Computed values

| compound | system | functional | remark | segregation energy from a substitutional site in bulk Al (negative if bound) [eV] |
|---|---|---|---|---|
| Zn segregated at the Σ5 (310)[001] symmetric tilt grain boundary in fcc Al | substituting on the most open Al site, one solute atom per 1.01 nm² | r²SCAN | this method missed its lab check | 0.05 |